First-principles data

Formula  Space group  Case  Theory  Remark  Result
Al₃P₂As  Pm  -  r2SCAN  -  computed largest Eg near the Fermi energy 1.654 eV; computed energy gap between occupied and unoccupied states 1.654 eV
Mg2Ir3Zn6  -  (100) film, about 9 Å thick (on the ordered crystal's own axes), with Ca for the outermost Mg  BEEF-vdW  -  density of electronic states g(E) within roughly 0.2 eV on either side of the Fermi level 0.544 states/eV per atom
Cu₃Nb₂O₈  P1̄  Au replacing Cu (site 1 of 2), 1 in 6  r2SCAN  not the ground state  largest atomic spin magnetic moment 0.662 μB
Co₂PdAl₃  P4/mmm  -  r²SCAN+rVV10  -  volume per atom 12.2 Å3/atom
Ni₃Si  Pm3̄m  -  AM05  -  density of electronic states g(E) within roughly 0.4 eV on either side of the Fermi level 0.631 states/eV per atom
Y₄N₂S₂Se  C2/m  (010) surface, 5.7 Å film  r2SCAN  -  electron affinity (EA) 2.96 eV
Sr₂HfS₄  Pbam  -  HSE06  -  computed VBM–CBM gap 2.44 eV
Sn3S5Se  P31m  sheet, 1 layer  r²SCAN+D3(BJ)  -  conduction-band effective mass 0.37 m₀
Rb₂VF₂Cl₄  C2/m  (110) surface, 5.6 Å film  HSEsol  -  ionization potential 7.60 eV
Pb₇Se₅Te₂  C2/m  -  r2SCAN  -  a 7.691 Å; length of lattice vector b 4.440 Å; lattice parameter c 25.49 Å
HfTaFe4  P-3m1  neutral Fe vacancy (site 3 of 3), 36-atom cell  PBEsol  doubtful  density of electronic states g(E) within roughly 0.4 eV on either side of the Fermi level 1.198 states/eV per atom; spin polarisation in the vicinity of the Fermi level -8.83 %; total magnetization of the cell 20.08 μB; largest atomic spin magnetic moment 1.399 μB
SnSe₅  C2/m  atomically thin sheet, 1 layer  HSE12s  -  electron affinity (EA) 5.09 eV